With GFN1-xTB (tight binding), we obtain for simple cubic Si (initial space group: Pm-3m) a DOS within ~0.4 eV of EF of 0.664 states/eV per atom.
Calculations on Ti3Ni4Ge2Si2 (Immm) with MVS yield a DOS within ~0.4 eV of EF of 0.516 states/eV per atom.
With DFT-LDA, we obtain for Ba3Au2Zn2P4 (P-3m1) a DOS within ~0.4 eV of EF of 0.157 states/eV per atom.
Calculations on Hf3Ti2Se9Te (P3m1) (-4.5% uniaxial deformation along [11-20], cell otherwise fixed) with rev-vdW-DF2 (remark: doubtful: the average over energy may be far from the value at the Fermi level itself, and can even change the other way) yield a DOS within ~0.4 eV of EF of 0.286 states/eV per atom.